Calculated properties

| Formula | Symmetry | Case | Theory | Result | measured |
|---|---|---|---|---|---|
| Ga7AlSb4As4 | P-42m | - | r²SCAN+rVV10 | density 5.32 g/cm³; energy above competing phases 31 meV/atom; cohesive energy 3.34 eV/atom | - |
| Ca2Re8BeB7 | Cm | - | r2SCAN | formation energy -0.29 eV/atom | - |
| Nb3W | P4/mmm | (112) surface | r2SCAN | work function 4.18 eV | - |
| Pd5Se6Tl2 | No. 136 | temperature: 300 | Boltzmann equation in PET-MAD, on a structure that the potential relaxed and DFT didn't | mean width of the phonons, as a share of their frequency, at 300 K by the Boltzmann equation in a learned potential 1.89 %; share of the lattice thermal conductivity that is tunnelling between modes at 300 K by the Boltzmann equation in a learned potential 15.23 %; share of the heat-carrying phonons' scattering that is by four-phonon collisions at 300 K by the Boltzmann equation in a learned potential 12.0 %; free path beyond which half of the heat is carried at 300 K by the Boltzmann equation in a learned potential 14.5 nm | - |
| HfSi2O6 | C2/c | - | r2SCAN | electronic permittivity 2.93; lowest optical vibration at Γ 95 cm⁻¹; highest vibration at Γ, with the longitudinal shift 1195 cm⁻¹ | - |
| orthorhombic BaSi2 | Pnma | - | r2SCAN | net magnetic moment 0.00 μB/atom | - |
| ScOBr | Pnma | - | r²SCAN+rVV10 | formation energy -3.02 eV/atom | - |
| (110) InLi3P2 surface | No. 122 | - | r2SCAN | surface energy 0.71 J/m2 | - |
| Nb3O6Sc | No. 167 | - | r²SCANh | theoretical least direct gap 1.91 eV; theoretical band gap with spin-orbit coupling 1.86 eV; density 5.90 g/cm³; energy above competing phases -43 meV/atom | - |
| N5ScTi4 | No. 12 | - | isotropic Eliashberg theory in r²SCAN | superconducting temperature by isotropic Eliashberg theory 5.9 K | - |
| lanthanum orthoborate | No. 11 | - | a learned potential, quasi-harmonic to first order, on a structure that the potential relaxed and DFT didn't | mean linear thermal expansion at 300 K by a learned potential 11.1 10⁻⁶/K; mean linear thermal expansion from 300 to 1000 K by a learned potential 12.2 10⁻⁶/K; mean Grüneisen parameter at 300 K by a learned potential 1.57; thermal pressure coefficient at 300 K by a learned potential 3.39 MPa/K | - |
| Se2Sn2TeTl | No. 44 | - | r2SCAN | formation energy -0.35 eV/atom | - |
| cadmoselite (cadmium(II) selenide) | - | - | r2SCAN | density 5.51 g/cm³; energy above competing phases -416 meV/atom; cohesive energy 2.56 eV/atom | density = 5.74 g/cm³ (300 K), cohesive energy = 2.46 eV per atom (Born-Haber cycle) |
| CoFe3Pa2 | No. 53 | - | r2SCAN | mean ε2 of the transitions between bands from 800 to 2500 nm 53.9; mean absorption of a small sphere in water from 700 to 1350 nm 3.1 μm² per μm³; mean absorption of a small sphere in water from 400 to 700 nm 8.3 μm² per μm³ | - |
| AsP3Si2Zn2 | No. 5 | - | r2SCAN | formation energy -0.37 eV/atom | - |
| Hg2Se4Si | No. 121 | - | r²SCAN+rVV10 | theoretical band gap 1.16 eV | - |